Simulation summary

GaP, interstitial B
functional: DFT-r2SCAN
r_min(B–P), charge state q = +3: 1.93 Å
r_min(B–P), charge state q = +1: 1.86 Å
r_min(B–P), charge state q = 0: 1.76 Å
r_min(B–P), charge state q = -1: 1.90 Å